methylated amorphous SiO2 (a model of SiOCH), with 2.8 Si-CH3 and 1.4 OH per nm², carrying the product of O-H* + RuCpEt(CO)2 → O-RuEt(CO)2* + CpH, reaction RuEt(CO)2* + H2 → RuH(CO)2* + C2H6, 1.45 nm² cell by r2SCAN+rVV10 (remark: not checked against measurements; one patch of a glass that a learned potential made; the adsorbed molecule has a nearly broken bond; the slab may have a lower form) => activation barrier (from the adsorbed state) 0.06 eV
slab of Si(111) in which every first-layer atom is bonded to one CH3, etch step (*Si)3Si(CH3) + HF(g) → (*Si)3SiF + CH4(g) (HF replacing CH3), 1.15 nm² cell by rev-vdW-DF2//r2SCAN+rVV10 (remark: r2SCAN+rVV10 missed its lab check on barriers) => activation barrier (from the adsorbed state) 1.84 eV, transition-state energy (relative to the separated reactants) 1.70 eV, reverse barrier (from the adsorbed products) 3.17 eV